## TlYTe<sub>2</sub> (thallium yttrium telluride) in R-3m
DD-r2SCANH with spin-orbit coupling results
difference between the lowest direct and fundamental band gaps (E<sub>dir</sub> − E<sub>g</sub>) in DD-r2SCANH: 0.78 eV